DFT results

Formula  Case  Functional  Shortest N-Mo distance (adsorbate N, surface Mo) [Å]  Maximum C-N bond length within the adsorbate [Å]  N–N bond distance in the adsorbate [Å]
PF3-precovered Mo(110) (3.6 PF3 per nm²) with adsorbed (CH3)2NNH2  1.12 nm² cell  rev-vdW-DF2  2.25  1.49  1.49